{"formula": "tungsten oxytribromide", "sg": "#14", "xc": "r2SCAN", "static dielectric constant": 13.4}
{"formula": "trirutile zinc tantalate", "xc": "Boltzmann equation in r2SCAN", "share of the lattice thermal conductivity that is tunnelling between modes at 300 K by the Boltzmann equation in r2SCAN [%]": 16, "mean lattice thermal conductivity in r2SCAN at 300 K [W/(m K)]": 4.3, "ratio of the best direction's lattice thermal conductivity to the worst's at 300 K by the Boltzmann equation in r2SCAN": 1.16, "lattice thermal conductivity in its worst direction at 300 K by the Boltzmann equation in r2SCAN [W/(m K)]": 3.89, "mean width of the phonons, as a share of their frequency, at 300 K by the Boltzmann equation in r2SCAN [%]": 4.2}
{"formula": "In₄LuP₅S₂₀", "sg": "#5", "xc": "r2SCAN+rVV10", "volume [Å³ per atom]": 24.1}
{"formula": "Ga₂Hg₃Te₅Br₂", "sg": "#38", "xc": "r2SCAN with spin-orbit coupling", "Rashba coefficient of the conduction edge in r2SCAN [eV Å]": 1.30, "share of the conduction edge's spins on one axis in r2SCAN [%]": 96, "overall share of the conduction edge's spins on one axis in r2SCAN [%]": 96, "valley splitting of the valence edge in r2SCAN [meV]": 0.000}
{"formula": "Ru₂WVTa₄", "sg": "#139", "xc": "r2SCAN+rVV10", "volume [Å³ per atom]": 15.8}
{"formula": "Ga₃InAu₄Na", "sg": "#5", "xc": "r2SCAN", "net magnetic moment [μB per atom]": 0.00}
{"formula": "InCsO", "sg": "#12", "xc": "HSE06", "calculated band gap [eV]": 1.49}
{"formula": "H₂OF₃", "sg": "#5", "xc": "r2SCAN+rVV10", "density [g/cm³]": 2.02, "energy above competing phases [meV/atom]": 8, "cohesive energy [eV/atom]": 2.85}